Formula & System & Functional & Remark & Energy change on moving the solute from a substitutional site in bulk W to the segregation site [eV] \\
\hline
rhenium at the Σ5 (210)[001] symmetric tilt grain boundary in bcc tungsten & solute on the W site 1.0 Å away from the interface plane, boundary area of 0.90 nm² per solute atom & DFT (r2SCAN) & this method missed its lab check & -0.51 \\